Computed values

formula & space group & system & functional & remark & substitution energy [eV] \\
\hline
monoclinic Ir$_2$Ca$_3$Si$_4$ & C2/m & Ta atom occupying a Ca lattice site (8-fold site), 1 of 9 replaced & LDA & doubtful: it includes the strain energy of another functional's geometry & 2.17 \\
tetragonal ordered LaRh$_2$Ge$_{1.5}$Si$_{0.5}$ & P$\bar{4}$m2 & Ag atom occupying a Rh lattice site (site 1 of 3), 1 of 16 replaced & PET-MAD-S 1.6 (machine-learned potential) & - & 1.66 \\
orthorhombic Sc$_4$GeTe$_3$ & Cmmm & As atom occupying a Ge lattice site, 1 of 4 replaced & HSE06 & - & -0.98 \\
Te4O9 & R-3 & Ag substituting for Te (6-fold site), 1 in 8 & SCAN+rVV10 & - & 6.86 \\
Mn4CrSe8 & R-3m & Co substituting for Mn (site 1 of 2), 1 in 8 & PBEsol & - & 0.77 \\
Ni5Ge3 & P63/mcm & Al substituting for Ge, 1 in 12 & PBEsol & - & -0.58 \\
rhombohedral Sb$_{10}$Se$_3$ & R$\bar{3}$m & Br atom occupying a Se lattice site (6-fold site), 1 of 12 replaced & HSE06+D3(BJ) & doubtful: it includes the strain energy of another functional's geometry & 0.46 \\
tetragonal NiLa$_2$N$_2$ & I4/mmm & C atom occupying a N lattice site, 1 of 10 replaced & r2SCAN+rVV10 & - & 2.97 \\